First-principles data

formula; space group; system; functional; result
Mg3Zn2O5; I4/mmm; at 20 GPa; revTPSS; cell volume per atom 8.7 Å³ per atom
Al2NP; R3m; -0.8% uniaxial deformation along [1-100]; PET-OMat-S (machine-learned potential); lowest q = 0 optical phonon frequency ν_opt (minus sign if imaginary) 157.9 cm^-1
C3Si5; Amm2; -; r2SCAN; computed band gap 0.00 eV
NbVN2; P-6; -; PBEsol; lowest q = 0 optical phonon frequency ν_opt (minus sign if imaginary) 239.1 cm^-1